Crystal  System  Functional  Remark  Result
defect complex of an oxygen vacancy and an added nitrogen atom near the a-SiO$_2$/a-InGaZnO$_4$ heterointerface  2.2 Å into the amorphous InGaZnO4 from interface 1  HSE06  one site in one model; this method missed its lab check  isotropic part of the 14N hyperfine tensor at the atom with the largest spin, charge state 0 29.5 MHz
an O vacancy with 2 N in place of 2 O beside it near the interface of amorphous Al2O3 on amorphous InGaZnO4  6.4 Å into the amorphous InGaZnO4 from interface 1  HSE06  one site in one model; this method missed its lab check  isotropic part of the 14N hyperfine tensor at the atom with the largest spin, charge state +3 26.2 MHz
defect complex of an oxygen vacancy and an added nitrogen atom near the a-Al$_2$O$_3$/a-InGaZn$_4$O$_7$ heterointerface  1.9 Å into the amorphous Al2O3 from interface 1  HSE06  one site in one model; its depth differs with its charge; this method missed its lab check  isotropic part of the 14N hyperfine tensor at the atom with the largest spin, charge state +2 23.6 MHz
Ga vacancy near the interface of Al2O3 on GaN(0001)  6.1 Å into the GaN from interface 1, the Ga face, (0001), of GaN against Al2O3, at a site bonded to 4 N  HSE06  one site in one model; the defect moves or rebonds away from this site; this method missed its lab check  isotropic part of the 14N hyperfine tensor at the atom with the largest spin, charge state +2 66.4 MHz
defect complex of an oxygen vacancy and an added nitrogen atom near the a-HfO$_2$/a-InGa$_3$Zn$_2$O$_8$ heterointerface  2.5 Å into the amorphous InGa3Zn2O8 from interface 1  HSE06  one site in one model; its depth differs with its charge; this method missed its lab check  isotropic part of the 14N hyperfine tensor at the atom with the largest spin, charge state +4 42.9 MHz
V_O + NH complex near the a-HfO$_2$/a-In$_3$GaZn$_2$O$_8$ interface  0.5 Å into the amorphous In3GaZn2O8 from interface 1  HSE06  one site in one model; the passivant doesn't stay bonded at the defect; this method missed its lab check  isotropic part of the 14N hyperfine tensor at the atom with the largest spin, charge state +4 21.5 MHz